{"formula": "gamma-Ca2SiO4", "sg": "Pnma", "xc": "DFT-PBEsol", "computed E_g [eV]": 4.3}